the reaction Mo(cyclo[C(CHCH3)CHCHCHCHCH])* → Mo* + cyclo[C(CHCH3)CHCHCHCHCH]* on Mo(110) by rev-vdW-DF2 (remark: this method puts whole depositions too far uphill) -> reaction energy with each species adsorbed separately -0.16 eV
gaseous FeCpH(CO)2⁻, doublet, anion of: dicarbonyl(cyclopentadienyl)hydridoiron by PBE0-D3(BJ)//ωB97X-D3(BJ) -> electronic energy of the quartet relative to the doublet 0.54 eV
step TiHBr3* + H* → TiBr3* + H2* on the Al-terminated γ-TiAl(110) surface by rev-vdW-DF2 (remark: the saddle is only one stage's, and another may be higher; a lower path, on which other bonds change too, may exist; DFT didn't follow the whole path) -> Ti-H bond length in the transition state (breaking bond) 1.81 Å, H–H separation in the transition state for the incipient bond 1.27 Å, magnitude of the imaginary frequency at the transition state in the rigid-slab approximation 655 1/cm, Bader charge on the adsorbate in the transition state (net) -1.59 e, ZPE(TS) − ZPE(reactant state) -0.06 eV
interstitial hydrogen in amorphous indium gallium zinc oxide (In:Ga:Zn = 2:3:1), independent structural model 8 with 174 atoms by HSE06 (relaxed in HSE06) (remark: a learned potential made the glass; the activation energy is too high, to judge by measurements) -> effective long-range hopping barrier with the deepest site as energy zero, charge +1 1.42 eV
GaAs, B–H complex (B_Ga–H_i), charge 0, C3v symmetry, local vibrational mode: the highest of 4, mainly a stretch of B-H by r2SCAN -> change in harmonic wavenumber upon deuteration at the defect's H site -540.4 1/cm, harmonic isotopic frequency ratio ω_H/ωD (D substituted for the H atom of the defect) 1.362, Δω_harm (¹¹B→¹⁰B at defect B) 7.5 1/cm
gas-phase electron-impact dissociative ionization GeClBr2 + e⁻ → Br⁺ + GeClBr + 2e⁻ by CCSD(T)//ωB97X-D3(BJ) (remark: not checked against measurements) -> 0 K thermochemical limit for the reaction 13.05 eV
gas-phase reaction CH3CH2SH + cyclo[OSiH2OSiH2OSiH2] → CH3CH2SSiH2OSiH2OSiH2OH, second reactant: a molecular model of a siloxane ring of three Si; surface modeled: silica by ωB97M-V//ωB97X-D3(BJ) (remark: not checked against measurements) -> 298 K reaction enthalpy 23.5 kJ mol⁻¹, Gibbs free energy of reaction at 100 °C and 1 bar 80.1 kJ mol⁻¹, Gibbs free energy of reaction at 200 °C and 1 bar 96.0 kJ mol⁻¹, Gibbs free energy of reaction at 300 °C and 1 bar 111.9 kJ mol⁻¹, Gibbs free energy of reaction at 400 °C and 1 bar 127.7 kJ mol⁻¹
gaseous CrO2H2⁺, doublet, rearranged, cation of: dihydridodioxochromium by ωB97X-D3(BJ) -> zero-point vibrational energy 0.650 eV, lowest harmonic frequency 258 1/cm, highest harmonic vibrational frequency 3778 1/cm